Simulation summary

| compound | symmetry | case | theory | remark | result | lab value |
|---|---|---|---|---|---|---|
| TiIrO4 | I41md | - | MS-PBEl | doubtful: the average over energy may be far from the value at the Fermi level itself, and can even change the other way | density of states within about 0.4 eV of the Fermi level 0.416 states/eV per atom | - |
| γ′-Ni3Al | - | - | vdW-DF2 | doubtful: it includes the strain energy of another functional's geometry | formation energy -0.36 eV/atom | formation enthalpy = -37.6 kcal/mol (Cu3Au type) |
| ScIr3B2 | P6/mmm | Mg atom occupying a Sc lattice site (Mg_Sc), 16.7% Mg | r2SCAN | doubtful: the cell's symmetry or starting geometry may have kept it from a lower structure | lattice constant a 5.537 Å; lattice constant c 2.903 Å; mean distance from the doped site to its 20 nearest neighbours 3.134 Å; change in volume per atom -0.196 % | - |
| Al5NAs4 | Cm | - | PBEsol | - | hole mass (harmonic mean over directions) 0.414 m_e; shear modulus (Hill average) 43.89 GPa; Young's modulus (Hill average) 111.9 GPa; Poisson's ratio (Hill average) 0.275; longitudinal speed of sound in a polycrystal 6.103 km/s | - |